Compound, Symmetry, Method, Remark, Energy of formation [eV per atom]
Hf4CdGaN2, No. 187, PET-OMat-S (machine-learned potential), -, -1.06
Sc4Ru2NiGa, No. 166, DFT (PBEsol), -, -0.57
In5GaP3Sb3, No. 156, optPBE-vdW, -, -0.13
Sb3Ga3P2As4, No. 156, PET-MAD-S 1.6 (machine-learned potential), doubtful: it relaxed to a cell whose proportions differ from the given one's by over 8%, -0.01
Ag3Zn, Fm-3m, RPA@r2SCAN, doubtful: it includes the strain energy of another functional's geometry, -0.02
SrPdO3, No. 194, DFT (PBEsol), -, -1.46
Ca2Ni3PdGe2P2, No. 5, DFT (PBEsol), -, -0.78
CrCo3Te4, P-43m, DFT-LDA, doubtful: it includes the strain energy of another functional's geometry, -0.01